Calculated properties

crystal & system & method & remark & lowest-formation-energy charge state across the whole amorphous InGaZnO$_{4}$ band gap [e] \\
\hline
defect complex of Al_Ga and H near the interface of amorphous SiO$_{2}$ on amorphous InGaZnO$_{4}$ & at a depth of 0.3 Å in amorphous InGaZnO$_{4}$ from interface 1 & r²SCAN & one site in one model; shallow levels aren't counted & 1 \\